First-principles data

cubic magnesium silicide; HSE06; calculated smallest direct gap 2.606 eV; vs measured: smallest direct gap 2.17 eV